[r²SCAN] Ga4LaSr (P6/mmm): resistivity times mean free path along worst axis = 115 ×10⁻¹⁶ Ω m²
[r²SCAN] Sc5Ca (Cm): resistivity times mean free path along worst axis = 139 ×10⁻¹⁶ Ω m²
[r²SCAN] Al3ZnY3Ge2 (P-62m): resistivity times mean free path along worst axis = 29.8 ×10⁻¹⁶ Ω m²
[r²SCAN] GaAu2Sr2 (C2/c): resistivity times mean free path along worst axis = 24.6 ×10⁻¹⁶ Ω m²
[r²SCAN] Ga2Pd8Mn (C2/m): resistivity times mean free path along worst axis = 18.6 ×10⁻¹⁶ Ω m²
[r²SCAN] PtTi (Pnma): resistivity times mean free path along worst axis = 32.7 ×10⁻¹⁶ Ω m²
[r²SCAN] Sn3Au2Sr2 (Cmcm): resistivity times mean free path along worst axis = 43.8 ×10⁻¹⁶ Ω m²
[r²SCAN] AgBa3Te2O9 (P-3m1): resistivity times mean free path along worst axis = 163 ×10⁻¹⁶ Ω m²
[r²SCAN] Sn3CuY (Pbcm): resistivity times mean free path along worst axis = 28.5 ×10⁻¹⁶ Ω m²
[r²SCAN] FeMn4Ge3 (P-31m): resistivity times mean free path along worst axis = 28.8 ×10⁻¹⁶ Ω m², spin polarisation of current = 45 %
[r²SCAN] La7Pt5In6Ge3 (P-6): resistivity times mean free path along worst axis = 145 ×10⁻¹⁶ Ω m²
[r²SCAN] AgPdCa2 (P4/mmm): resistivity times mean free path along worst axis = 15.2 ×10⁻¹⁶ Ω m²
[r²SCAN] GaAuZr4N2 (P-6m2): resistivity times mean free path along worst axis = 41.3 ×10⁻¹⁶ Ω m²
[r²SCAN] Ta2NbRh (P42/mmc): resistivity times mean free path along worst axis = 18.5 ×10⁻¹⁶ Ω m²
[r²SCAN] La3Rh8Pd (R-3m): resistivity times mean free path along worst axis = 23.3 ×10⁻¹⁶ Ω m²
[r²SCAN+rVV10] BaNiBiAs (P4/nmm): resistivity times mean free path along worst axis = 114 ×10⁻¹⁶ Ω m²